Computed values

Within HSE06 on r²SCAN geometries, an H on metal at interstitial H (charge -1) in amorphous Ga-Zn mixed oxide with a molar Ga-to-Zn ratio of 1:1 (remark: such values missed their lab check, which had only other elements; a learned potential made the glass; some sites aren't minima in HSE06; some sites include a lasting rearrangement of the glass; most sites probably have a lower form) is found to have an average absolute value of C_Q(²H) across 34 sites of 0.065 MHz, a minimum magnitude of the ²H quadrupolar coupling constant C_Q over 34 sites of 0.036 MHz, a ²H quadrupole coupling e²qQ/h (C_Q), largest magnitude among 34 sites of 0.095 MHz, a standard deviation (1σ) of the magnitude of the ²H quadrupolar coupling constant C_Q over 34 sites of 0.017 MHz, a mean absolute value of C_Q(H-2) over the 3 sites bonded to 1 Ga of 0.075 MHz and a size of the quadrupole coupling C_Q of ²H, mean over the 9 sites where it's bonded to 1 Ga and 1 Zn of 0.070 MHz.
A hydroxyl's H at interstitial H (charge +1) in amorphous In-Zn mixed oxide with a molar In-to-Zn ratio of 2:1 was studied in r²SCAN (remark: such values missed their lab check, which had only other elements; a learned potential made the glass; some sites aren't minima in HSE06; some sites include a lasting rearrangement of the glass), where its site-averaged ²H quadrupolar coupling magnitude abs(C_Q) over 10 sites with the host O bonded to 3 In equals 0.241 MHz, its ²H nuclear quadrupole coupling constant C_Q for H on O coordinated to 1 In and 1 Zn (mean absolute value, 3 sites) equals 0.266 MHz and its ²H nuclear quadrupole coupling constant C_Q for H on O coordinated to 1 In and 2 Zn (mean absolute value, 4 sites) equals 0.244 MHz.
A hydroxyl's H at interstitial H (charge -1; with two electrons trapped on metals) in non-crystalline In–Ga–Zn oxide with [In]:[Ga]:[Zn] = 2:1:1 was studied in LAK on r²SCAN geometries (remark: such values missed their lab check, which had only other elements; a learned potential made the glass; most sites may ionize in a larger cell; some sites aren't minima in HSE06; most sites include a lasting rearrangement of the glass; most sites are probably less stable than at charge +1), where its size of the quadrupole coupling C_Q of ²H (mean over the 4 sites where its O is bonded to 1 In, 1 Ga and 1 Zn) equals 0.260 MHz and its ²H nuclear quadrupole coupling constant C_Q for H on O coordinated to 1 In and 2 Zn (mean absolute value, 4 sites) equals 0.212 MHz.
A hydroxyl's H at interstitial H (charge -1; with two electrons trapped on metals) in a-InGaZnO$_4$ obtained at a quenching rate of 270 K ps⁻¹ was studied in HSE06 on r²SCAN geometries (remark: such values missed their lab check, which had only other elements; a learned potential made the glass; some sites may ionize in a larger cell; some sites aren't minima in HSE06; most sites include a lasting rearrangement of the glass; most sites are probably less stable than at charge +1), where its ²H nuclear quadrupole coupling constant C_Q for H on O coordinated to 2 In and 1 Zn (mean absolute value, 6 sites) equals 0.226 MHz and its ²H nuclear quadrupole coupling constant C_Q for H on O coordinated to 1 In and 2 Zn (mean absolute value, 5 sites) equals 0.264 MHz.